compound; symmetry; system; theory; remark; formation energy [eV]
IrRh5S8; I-4m2; neutral Rh-on-S antisite (next to 1 Ir and 3 Rh), 28-atom cell, from the pure elements; optB88-vdW; doubtful: it includes the strain energy of another functional's geometry; 3.68